Simulation summary

When an isolated sheet of Bi2S3 (+3.6% biaxial strain in its plane) is calculated with DFT-PBEsol, the E_strain is 19.39 meV atom⁻¹ and the average in-plane stress σ2D (+ tensile, − compressive) is 2.984 N/m.
When MgSc2HfO6 (space group P-3m1) is calculated with DFT (r2SCAN) (remark: doubtful), the hole effective mass (harmonic mean over directions) is 5.258 m_e.